First-principles data

NiPdZn2 [#225] by r²SCAN → Ni 3d orbital occupancy per atom 9.1, mean energy of the filled nickel 3d states measured from the Fermi level -1.64 eV, Pd 4d orbital occupancy per atom 9.6, mean energy of the filled palladium 4d states measured from the Fermi level -3.69 eV, Zn 3d orbital occupancy per atom 10, mean energy of the filled zinc 3d states measured from the Fermi level -7.50 eV
FrPaBr6 [R-3m] by r2SCAN+rVV10 → Pa 6d orbital occupancy per atom 2.6, Pa 5f orbital occupancy per atom 1.6, occupied Pa 5f band center relative to the valence band maximum -1.05 eV, Br 4p orbital occupancy per atom 5.2, occupied Br 4p band center relative to the valence band maximum -1.42 eV